r2SCAN predicts that Si substituting for Ga (site 3 of 6) in Ga6PAs5 (#6) (1 in 12) (remark: doubtful) has a substitution energy E_sub of 1.63 eV. HSE12 predicts that neutral Sn on the Se site (site 1 of 8) in Pt3Sn2S2Se8 (#156) (45-atom cell) (remark: doubtful: the average over energy may be far from the value at the Fermi level itself, and can even change the other way) has an electronic density of states near the Fermi level (within about 0.4 eV) of 0.089 states/eV per atom. HSE06 predicts that Zn3Pd4Mg (#123) has an electronic density of states near the Fermi level (within about 0.4 eV) of 0.216 states/eV per atom, a shear modulus (VRH average) of 57.65 GPa, a VRH Young's modulus of 151.0 GPa, an elastic stiffness c11 of 196.4 GPa, an elastic stiffness c12 of 95.56 GPa and an elastic stiffness c13 of 111.2 GPa. HSE06 gives In3Cd2ZnP3Se3 (#8) a mh* (harmonic average over directions) of 0.212 m₀ and a formation energy referenced to the R3m phases of CdInPSe and ZnInPSe of -1.23 meV per atom. PET-OMat-S (machine-learned potential) predicts that a neutral Zr-site vacancy (site 1 of 2) in Mo3TiZr2N6 (#149) (36-atom cell, from the pure elements) has an E_form of 2.61 eV. PBEsol+SOC predicts that CoGdSi3 (#42) has an electronic density of states near the Fermi level (within about 0.4 eV) of 0.380 states/eV per atom, a max. atomic spin moment ms of 6.696 μB and a maximum absolute local orbital moment of 0.066 μB. r2SCAN predicts that MoTi3N2(100) (#12) (8.5 Å film) has a work function φ of 3.29 eV. B1WC gives In4AlAs4Bi (#8) (remark: doubtful) a calculated energy gap of 0.48 eV. PBEsol gives Al2Cu4Co (#107) an electronic density of states near the Fermi level (within about 0.4 eV) of 0.625 states/eV per atom, a spin polarization near EF of -47.01 % and a max. atomic spin moment ms of 1.562 μB. r2SCAN+rVV10 predicts that Pb3S2Se(010) (#15) (19.0 Å film) has an E_vac − E_CBM of 4.11 eV. PBEsol predicts that Ag substituting for Pd in Pd2B (#58) (1 in 16) has a substitution energy E_sub of 1.23 eV. r2SCAN predicts that CuY2La(110) (#123) (4.9 Å film) has a mean distance to the closest neighbouring atom of 2.845 Å, a height difference between the highest and lowest nuclei in the film of 2.501 Å and a shortest interatomic distance of 2.746 Å. HSE06 gives a neutral Cl-site vacancy in BiMnCsCl6 (#149) (27-atom cell, from the pure elements) an E_form of 2.73 eV. r2SCAN gives Sr6AsP2At3 (#12) a transverse acoustic velocity vT in polycrystalline form of 1.954 km s⁻¹ and a Debye temperature from elastic constants of 194.4 K. vdW-DF predicts that La2ZnPtO6 (P21/c) (remark: doubtful: it includes the strain energy of another functional's geometry) has an E_form of -2.38 eV/atom. PBEsol predicts that the (010) surface of ScBi2AlO6 (P21/c) (8.4 Å film) has an ionization potential (IP) of 5.52 eV. optB86b-vdW predicts that a film with its surfaces parallel to the (001) planes of Hf4MgN5 (about 9 Å thick ({100} on the underlying cubic axes)) has an electronic density of states near the Fermi level (within about 0.2 eV) of 0.202 states/eV per atom. LDA predicts that PdTa2S6 (#12) has an electronic density of states near the Fermi level (within about 0.4 eV) of 0.138 states/eV per atom. r2SCAN predicts that O substituting for Cl in a sheet of TeAsCl (1 in 12) has a calculated largest energy gap near the Fermi level of 1.910 eV and a calculated occupied-unoccupied gap of 0.000 eV. r2SCAN gives NiCa2(010) (#62) (3.9 Å film) a mean distance to the closest neighbouring atom of 2.536 Å, a height difference between the highest and lowest nuclei in the film of 2.640 Å and a shortest interatomic distance of 2.236 Å. SevenNet-0 (machine-learned potential) predicts that Ga2Zn2Y(100) (#129) (6.1 Å film) has a surface energy per unit area of 0.91 J m⁻². BEEF-vdW predicts that Al substituting for Ga (12-fold site) in Ga5IrZr3 (#157) (1 in 15) (remark: doubtful: it includes the strain energy of another functional's geometry) has a substitution energy E_sub of -0.37 eV. rVV10 gives Rh substituting for W in 2H-tungsten diselenide (25% Rh) a calculated occupied-unoccupied gap of 0.000 eV. r2SCAN+rVV10 predicts that Re substituting for Ni in Ni2ZrSi2 (#139) (1 in 10) has an electronic density of states near the Fermi level (within about 0.4 eV) of 0.517 states/eV per atom.